Calculated properties

RPBE + dilute-defect thermodynamics gives ZrSi (zirconium monosilicide) (Cmcm, #63) (Si-rich by 0.2 at.%) (remark: the same calculation in r2SCAN missed its lab check on diffusion in compounds; a lower path may exist) an E_a^eff (Zr_i, b axis, 300 °C), formation + migration of 10.64 eV.